Calculated properties

HSE06 gives ordered PbSe0.2Te0.8 (C2/m, #12) ((010)-plane biaxial strain: +1%) an a-axis length of 15.26 Å, a b-axis lattice constant of 4.529 Å, a lattice constant c of 11.28 Å, a crystal density of 7.955 g/cc, an average nearest-neighbour interatomic distance of 3.199 Å and a shortest Se–neighbor distance in the first coordination shell of 3.134 Å.

PBEsol predicts that CsRbPb2I6 (Pmn21) has a calculated VBM–CBM gap of 2.35 eV.